{"compound": "HgZn₃Te₄", "space_group": "Amm2, orthorhombic", "method": "GGA-PBEsol", "calculated maximum gap around the Fermi energy [eV]": 0.499, "calculated HOMO-LUMO gap [eV]": 0.499}
{"compound": "orthorhombic palladium diselenide", "system": "(100) surface, 9.5 Å film", "method": "GGA-PBE", "mean nearest-neighbor separation [Å]": 2.476, "slab thickness between the outermost nuclei [Å]": 7.837, "shortest interatomic distance [Å]": 2.400}
{"compound": "Na₄Br₃F", "space_group": "Pm3̄m, cubic", "method": "PET-MAD-S 1.6 (machine-learned potential)", "Hill shear modulus [GPa]": 14.30, "aggregate Young's modulus Y (VRH) [GPa]": 35.96, "max. Γ phonon freq. (computed cell) [cm-1]": 202.6, "ν_VRH": 0.257, "polycrystalline longitudinal sound velocity [km s⁻¹]": 3.769, "shear sound speed (polycrystalline) [km s⁻¹]": 2.155}
{"compound": "Ga₃P₂As", "space_group": "P3m1, trigonal", "system": "(112̄0) surface, 7.8 Å film", "method": "GLLB-SC", "calculated band gap [eV]": 2.06}
{"compound": "rutile-type calcium dibromide", "space_group": "P4₂/mnm, tetragonal", "system": "(001) surface, 4.4 Å film", "method": "MACE-MPA-0 (machine-learned potential)", "γ_surf [J m⁻²]": 0.19}
{"compound": "alpha-magnesium dihydride", "space_group": "P4₂/mnm, tetragonal", "system": "(001) surface, 12.0 Å film", "method": "PBE+D3", "calculated E_g (direct) [eV]": 4.321}
{"compound": "Mg₃Zn₂O₅", "space_group": "C2/m, monoclinic", "method": "GGA-PBEsol", "remark": "doubtful", "hole effective mass (harmonic mean over directions) [m_0]": 1.481}
{"compound": "magnesium metasilicate (MgSiO₃)", "space_group": "C2/m, monoclinic", "system": "(100) surface, 5.2 Å film", "method": "PBE+D3(BJ)", "remark": "doubtful: it includes the strain energy of another functional's geometry", "γ_surf [J m⁻²]": 1.30}